crystal & space group & method & plasma frequency ω_p [eV] & Fermi velocity v_F (rms) [×10⁵ m/s] & ρλ [×10⁻¹⁶ Ω m²] & minimum plasma frequency [eV] & ħω_p (max) [eV] & best-axis ρλ [×10⁻¹⁶ Ω m²] \\
\hline
Co2IrSb6 & P-31m, #162 & DFT-r2SCAN & 3.13 & 4.20 & 21.9 & 3.06 & 3.28 & 19.0 \\
SrGa2Si2 & I4/mmm, #139 & DFT-r2SCAN & 6.43 & 10.4 & 13.3 & 2.46 & 7.68 & 9.53 \\
V2WRu3 & P4/mmm, #123 & DFT-r2SCAN & 4.64 & 3.75 & 9.88 & 2.41 & 5.42 & 7.34 \\
HfNbMo & I4mm, #107 & DFT-r2SCAN & 5.29 & 4.02 & 7.89 & 3.78 & 5.91 & 6.44 \\
V5MoMn4 & P4/mmm, #123 & DFT-r2SCAN & 3.26 & 3.57 & 19.0 & 0.93 & 3.94 & 13.3 \\
MgFe4Ge6 & I-42m, #121 & DFT-r2SCAN & 0.39 & 1.10 & 389 & 0.38 & 0.41 & 382 \\
SrLaRh2O6 & Pmn21, #31 & DFT-r2SCAN & 1.38 & 1.46 & 41.8 & 1.33 & 1.44 & 37.7 \\
NbCo3Ga2 & P4/mmm, #123 & DFT-r2SCAN & 4.11 & 4.57 & 13.8 & 2.73 & 4.65 & 10.7 \\
Sr2Mg4Ge3Si & P-4m2, #115 & DFT-r2SCAN & 4.43 & 8.98 & 26.5 & 0.67 & 5.41 & 18.0 \\
MoPtSi & Pnma, #62 & DFT-r2SCAN & 2.77 & 3.24 & 21.8 & 2.44 & 3.17 & 16.3 \\
Zr2Se2S & Immm & DFT-r2SCAN & 4.52 & 6.39 & 15.9 & 3.42 & 4.98 & 13.0 \\
WCoPt6 & C2/m, #12 & DFT-r2SCAN & 3.80 & 3.74 & 13.9 & 3.41 & 4.39 & 11.1 \\